When MgAl2O4 spinel in Fd-3m is calculated with r2SCAN, the high-frequency dielectric constant ε_∞ (r2SCAN) is 2.90. In the lab, it shows an electronic permittivity of 3 (square of refractive index). When BeZn₃Te₄ in I-42m, No. 121 is calculated with r2SCAN, the high-frequency dielectric constant ε_∞ (r2SCAN) is 7.60. When CdMgRb₂F₆ in P4/mmm, No. 123 is calculated with r2SCAN, the high-frequency dielectric constant ε_∞ (r2SCAN) is 2.22. We ran r2SCAN on AlMg₂Sr₂LiN₄ in P2₁/m, No. 11 and found that its high-frequency dielectric constant ε_∞ (r2SCAN) is 5.14. When ordered Ga₀.₅Al₀.₅Sb in I-42d, No. 122 is calculated with r2SCAN, the high-frequency dielectric constant ε_∞ (r2SCAN) is 12.19. We ran r2SCAN on Sb₃AsI₁₂Br₈Cl₂₄ in P-1, No. 2 and found that its high-frequency dielectric constant ε_∞ (r2SCAN) is 4.28. We ran r2SCAN on Al₂CuPN₄ in I-42m, No. 121 and found that its high-frequency dielectric constant ε_∞ (r2SCAN) is 5.08. We ran r2SCAN on Rb3TlCu2Nb2O2Te6 in P21 and found that its high-frequency dielectric constant ε_∞ (r2SCAN) is 5.46.